First-principles data

RbAgCdTe2 (I-4m2) by r2SCAN+rVV10 -> m<sub>h</sub>* (ab plane) 0.77 m_0, hole effective mass along the c axis 3.1 m_0
Dy1 K3 O6 Tb2 (C2/m, No. 12) by HSE (remark: 4f levels left out) -> calculated min. direct gap 5.62 eV
Co1 Cu1 O7 P2 (P1, No. 1) by r2SCAN+U -> C<sub>44</sub> 68.5 GPa, C<sub>55</sub> 51.9 GPa, C<sub>66</sub> 71.6 GPa, C<sub>14</sub> -6.3 GPa, C<sub>15</sub> 30.7 GPa, C<sub>16</sub> 25.8 GPa
Ag1 Nb1 Pd14 (P4/mmm, No. 123) by r²SCAN -> imaginary part of the dielectric constant due to interband transitions at 3 eV 13, imaginary part of the dielectric constant due to interband transitions at 5 eV 5.7
NaTlCdTe2 (C2/m) by r2SCAN+rVV10 -> principal component of the electric field gradient at the cadmium site 1.52 ×10²¹ V/m², Cd quadrupolar asymmetry parameter η<sub>Q</sub> 0.64
Mn5 Nb1 Ti4 (P4/mmm, No. 123) by r²SCAN -> number of 3d electrons per titanium atom in filled states 3.0, occupied Ti 3d band center relative to the Fermi level -1.75 eV, number of 4d electrons per niobium atom in filled states 4.3, occupied Nb 4d band center relative to the Fermi level -2.59 eV, number of 3d electrons per manganese atom in filled states 5.9, occupied Mn 3d band center relative to the Fermi level -1.86 eV
Mg5 Mo2 O30 Sr10 W3 (I4/m, No. 87) by HSE -> calculated VBM–CBM gap 3.66 eV
Fe1 Ni1 P1 (P4/nmm, No. 129) by r²SCAN -> Re(ε) at 633 nm 1.9, imaginary part of the dielectric function at 633 nm 24
orthorhombic perovskite MgTiO<sub>3</sub> (Pnma, No. 62) by r2SCAN shifted to the HSE06 gap -> index of refraction along a at a wavelength of 589 nm 2.33, refractive index along the b axis at 589 nm 2.29, index of refraction for c-polarized light (589 nm) 2.30; vs expt.: MgTiO3 (geikielite, R-3): refractive index 2.31 (at 589 nm, in the basal plane), refractive index 1.95 (at 589 nm, along c)
Y3In3TiSe8 (R-3m) by r2SCAN+rVV10 -> imaginary part of the dielectric constant due to interband transitions at 0.5 eV 2.6, imaginary part of the dielectric constant due to interband transitions at 0.75 eV 3.5, imaginary part of the dielectric constant due to interband transitions at 1 eV 5.8, imaginary part of the dielectric constant due to interband transitions at 1.25 eV 7.2, imaginary part of the dielectric constant due to interband transitions at 1.5 eV 5.0, imaginary part of the dielectric constant due to interband transitions at 2 eV 3.0
Al1 Au4 Cu2 Sb1 (R-3m, No. 166) by r²SCAN -> unsigned quadrupole coupling constant (QCC) of Al 1.00 MHz, highest NQR transition frequency for Al 0.300 MHz, principal component of the electric field gradient at the antimony site 18.3 ×10²¹ V/m², Sb quadrupolar asymmetry parameter η<sub>Q</sub> 0.00, unsigned quadrupole coupling constant (QCC) of Sb 240 MHz, highest NQR transition frequency for Sb 71.9 MHz
Ag5 F2 S2 (C2/m, No. 12) by r²SCAN -> closest Ag–F contact distance 2.22 Å, closest Ag–S contact distance 2.41 Å